Computed values

BaTl3 [No. 63] by DFT-r2SCAN -> ρλ product along the least favorable axis 85.2 ×10⁻¹⁶ Ω m²